Task: estimate the DFT (LDA) result for a (110)-oriented slab of Sr3Zn2Sn4 (around 9 Å in thickness, indices relative to the ordered structure's axes, outermost Sn exchanged for Si).
Answer: work function Φ 2.73 eV

Task: estimate the r²SCAN+D3(BJ)-ATM result for a neutral vacant gallium site in tetragonal Zr4AuGa (space group P4/mcc) (calculated in a cell of 24 atoms).
Answer: mean density of states in a window of roughly ±0.4 eV centred on E_F 1.100 states/eV per atom

Q: What does mBEEF give for monoclinic GaAl3N2SbAs (space group Cm)?
A: The mean density of states in a window of roughly ±0.4 eV centred on E_F is 0.250 states/eV per atom.

Task: estimate the DFT-PBEsol result for Sc4CoZnGa2 (space group R-3m).
Answer: mean density of states in a window of roughly ±0.4 eV centred on E_F 0.566 states/eV per atom, spin polarisation of the electronic states near the Fermi level 4.28 % and largest local magnetic moment (spin contribution) 0.931 μB

Task: estimate the DFT-HSE06 result for the (110) surface of Sc8AgGa2 (space group C2/m) (4.4 Å film).
Answer: mean density of states in a window of roughly ±0.2 eV centred on E_F 0.774 states/eV per atom

Q: What does PET-OMAD-S (machine-learned potential) give for gallium at the mercury position in monoclinic Cu2HgSiSTe3 (space group Cm) (site fraction 1/4)?
A: The substitution energy E_sub is 0.06 eV.

Task: estimate the MS1 result for B3PAsSb (space group Cm) (remark: doubtful: it includes the strain energy of another functional's geometry).
Answer: formation energy per atom -0.04 eV atom⁻¹

Task: estimate the DFT-PBEsol result for a (100)-oriented surface of orthorhombic InGaSSe (space group Pmn21) (7.8 Å thick layer).
Answer: IP 5.53 eV

Task: estimate the DFT-r2SCAN result for orthorhombic NbSnS3Se (space group Ima2).
Answer: mean density of states in a window of roughly ±0.4 eV centred on E_F 0.347 states/eV per atom

Task: estimate the DFT-r2SCAN result for triclinic LiMnPO5 (space group P-1).
Answer: largest local magnetic moment (spin contribution) 2.437 μB

Task: estimate the DFT-HSE06 result for a (11-20)-oriented surface of rhombohedral Ba2AuN (space group R3m) (7.9 Å thick layer).
Answer: surface energy σ 0.27 J/m2

Q: What does DFT-r2SCAN give for a neutral In vacancy in CuIn (space group I4/m) (24-atom cell)?
A: The average outward relaxation of the first-neighbor shell around the defect is -0.049 Å and the largest atomic shift in the host crystal is 0.228 Å.